With PBE, we obtain for ScAl2BiO6 (space group R3) an E_form of -2.59 eV/atom.

With r2SCAN, we obtain for AlB2-type HfB₂ (space group P6/mmm) an E_form of -1.08 eV/atom. Experiment gives it a formation enthalpy of -1.16 eV/atom (298 K).

Calculations on rhombohedral MgScGaO₄ (space group R3m) with r2SCAN yield an E_form of -2.99 eV/atom.

Calculations on B19 WIr (space group Pmma) with PET-MAD-S 1.6 (machine-learned potential) yield an E_form of -0.30 eV/atom.

With LDA, we obtain for trigonal TaCrAlC (space group P-3m1) (remark: doubtful: it includes the strain energy of another functional's geometry) an E_form of -0.35 eV/atom.

Calculations on rhombohedral SnBiInTe₄ (space group R3m) with LDA yield an E_form of -0.26 eV/atom.

With PET-OMAD-S+D3(BJ) (machine-learned potential), we obtain for a nanosheet of monoclinic Hf₂ZrSSe₅ (space group Cm) (layer number N = 1) an E_form of -1.20 eV/atom.

Calculations on tetragonal TiMo₄ (space group I4/m) with PET-OMat-S (machine-learned potential) yield an E_form of -0.12 eV/atom.

Calculations on tetragonal CsRb₃Au₄ (space group P4/mmm) with PBE yield an E_form of -0.24 eV/atom.

With PET-OMAD-S (machine-learned potential), we obtain for monoclinic Nb₂As₃P (space group Cm) an E_form of -0.62 eV/atom.

Calculations on Ga2PSb (space group P3m1) with PW91 (remark: doubtful: it includes the strain energy of another functional's geometry) yield an E_form of -0.21 eV/atom.

Calculations on tetragonal CuO (space group P4₂/mmc) with PBE (remark: doubtful) yield an E_form of -0.60 eV/atom. Experiment gives CuO (monoclinic, C2/c) a formation enthalpy of -157.3 kJ/mol.

Calculations on orthorhombic CdMg₂HgSTe₃ (space group Pmm2) with MACE-MPA-0 (machine-learned potential) yield an E_form of -0.66 eV/atom.

With r2SCAN, we obtain for monoclinic Sn₂PtS₃Se₃ (space group Cm) (remark: doubtful: it includes the strain energy of another functional's geometry) an E_form of -0.47 eV/atom.

With r2SCAN, we obtain for rhombohedral MgInAlO₄ (space group R3m) an E_form of -2.67 eV/atom.

With PBE, we obtain for spinel CdCr₂Se₄ (space group Fd-3m) (remark: doubtful: it includes the strain energy of another functional's geometry) an E_form of -0.56 eV/atom.

With MACE-MPA-0 (machine-learned potential), we obtain for orthorhombic FeNiSi₂ (space group Pmn2₁) an E_form of -0.49 eV/atom.

With LDA, we obtain for hexagonal Al₂GaB₃N₃P₃ (space group P-62m) an E_form of -0.46 eV/atom.

With PBEsol, we obtain for WGeSi (space group Cmcm) an E_form of -0.22 eV/atom.

Calculations on monoclinic TiGeSi (space group C2/c) with PBEsol yield an E_form of -0.57 eV/atom.

Calculations on monoclinic SnSTe (space group Pm) with LDA (remark: doubtful: it includes the strain energy of another functional's geometry) yield an E_form of -0.23 eV/atom.

Calculations on Al2NP (space group P3m1) with PET-OMAD-S (machine-learned potential) yield an E_form of -0.70 eV/atom.

Calculations on rhombohedral NbSiC₂ (space group R3m) with PET-OMat-S (machine-learned potential) yield an E_form of 0.13 eV/atom.

With LDA, we obtain for NiAs-type MgTe (space group P6₃/mmc) an E_form of -0.81 eV/atom. Measurements on MgTe (wurtzite (B4), P63mc) find a formation enthalpy of -208 kJ/mol (298 K).

With LDA, we obtain for rhombohedral VNiF (space group R3m) (remark: doubtful: it includes the strain energy of another functional's geometry) an E_form of -1.06 eV/atom.

Calculations on orthorhombic Ti₂V₂SiGe₃ (space group Fmm2) with PBE yield an E_form of -0.31 eV/atom.

With PBEsol, we obtain for Co2ZrSi2 (space group I4/mmm) an E_form of -0.88 eV/atom.

Calculations on monoclinic Si₆C₃SnGe₂ (space group Cm) with PBE yield an E_form of 0.37 eV/atom.

With PET-OMAD-S (machine-learned potential), we obtain for monoclinic W₃MoS₈ (space group Cm) (remark: doubtful: it includes the strain energy of another functional's geometry) an E_form of -0.93 eV/atom.

Calculations on monoclinic Ge₃Sn (space group C2/m) with WC (remark: doubtful: it includes the strain energy of another functional's geometry) yield an E_form of 0.07 eV/atom.

With SevenNet-l3i5 (machine-learned potential), we obtain for monoclinic Ca₂ZrTiO₆ (space group C2/m) an E_form of -3.17 eV/atom.

Calculations on a sheet of HfZr2Se6 (space group R-3) (1 layer) with PBE+D3(BJ) yield an E_form of -1.23 eV/atom.